Formula, Space group, Functional, Result
MgZn3S4, No. 215, DFT (r2SCAN), average volume per atom 20.3 Å³ per atom
Ni8AgAu, No. 10, r2SCAN+rVV10, net spin moment 0.58 μB per atom